K<sub>2</sub>NaNbO<sub>4</sub> (I-4, tetragonal) / hybrid DFT (HSE06) / theoretical E<sub>g</sub>^dir: 5.80 eV / theoretical energy gap including spin-orbit interaction: 5.67 eV
Ba<sub>3</sub>NiO<sub>9</sub>Sb<sub>2</sub> (P-3m1, trigonal) / r²SCAN+U / E<sub>f</sub>: -2.34 eV atom⁻¹
MgTe<sub>2</sub>Zr<sub>6</sub> (P-62m, hexagonal) / DFT (r2SCAN) / electronic density of states N(E<sub>F</sub>) with SO coupling: 0.41 per eV per atom
CaLaRh<sub>2</sub> (Fm-3m, cubic) / DFT (r2SCAN) / 400–700 nm absorption cross section per volume of a sphere in water in the small-particle limit: 21 μm²/μm³ / 700–1350 nm absorption cross section per volume of a sphere in water in the small-particle limit: 6.5 μm²/μm³
TiV<sub>5</sub>W<sub>6</sub> (Immm, orthorhombic) / DFT (r2SCAN) / Bader volume averaged over Ti sites: 9.4 Å3 / Bader volume averaged over V sites: 10.3 Å3 / Bader volume averaged over W sites: 19.2 Å3
SrMg2Ag3 (Cmcm) / DFT (r2SCAN) / avg. Bader charge (Sr): 1.41 e / avg. Bader charge (Mg): 1.39 e / avg. Bader charge (Ag): -1.40 e
NiPt<sub>3</sub>W (C2/c, monoclinic) / DFT (r2SCAN) / density of states at the Fermi level: 0.78 per eV per atom
BaSr<sub>2</sub>Te<sub>3</sub> (Immm, orthorhombic) / r²SCAN+rVV10 / electron effective mass: 0.37 m_e